Calculated properties

Formula & Space group & System & Method & Remark & Result \\
\hline
NaScH4 & Cmcm & - & optB88-vdW & - & cell volume per atom 12 Å³/atom \\
TiPtAl & P63/mmc & - & RPA@r2SCAN & - & E$_f$ -0.9 eV atom⁻¹ \\
trigonal Ta$_4$Nb$_2$C$_3$ & P3m1, No. 156 & - & PBEsol & - & electronic DOS in a window of about ±0.2 eV centered on the Fermi energy 0.256 states/eV per atom; Voigt–Reuss–Hill shear modulus 137.1 GPa; isotropic Young's modulus in the Voigt–Reuss–Hill (VRH) scheme 349.7 GPa; C$_{11}$ 475.3 GPa; C$_{12}$ 161.7 GPa; C$_{13}$ 141.5 GPa \\
cubic K$_2$AuI & Fm$\bar{3}$m, No. 225 & - & r2SCAN & without LO-TO splitting & maximum zone-center phonon frequency (no LO-TO splitting) 106 cm-1 \\
cubic NaAu$_3$SnTe$_4$ & P$\bar{4}$3m, No. 215 & - & PBEsol & doubtful & electronic DOS in a window of about ±0.2 eV centered on the Fermi energy 0.542 states/eV per atom \\
CuScO2 & C2/m & - & r2SCAN & doubtful: two programs disagree under PBEsol & directionally averaged linear coefficient of thermal expansion (CTE) at 300 K 2.812 ×10⁻⁶ K⁻¹ \\
monoclinic ordered Sr$_{0.5}$Ca$_{0.5}$Ag$_2$ & Cm, No. 8 & - & r2SCAN & - & cell volume per atom 24 Å³/atom \\
Sc4InN5 & Immm & - & PBEsol & - & cell volume per atom 11 Å³/atom \\
rhombohedral HgZn$_4$SSe$_4$ & R3m, No. 160 & - & HSE06 & - & theoretical bandgap energy 1.2 eV \\
monoclinic La$_4$YSi$_2$O$_{12}$ & Cm, No. 8 & - & PBEsol & - & E$_f$ -3.2 eV atom⁻¹ \\
monoclinic Pb$_7$S$_2$Se$_2$Te$_3$ & C2/m, No. 12 & - & optB88-vdW & - & theoretical bandgap energy 0.5 eV \\
cubic ZrPd$_3$ & Pm$\bar{3}$m, No. 221 & keeping the TiPd$_3$ lattice & PBEsol & without LO-TO splitting & maximum zone-center phonon frequency (no LO-TO splitting) 245 cm-1 \\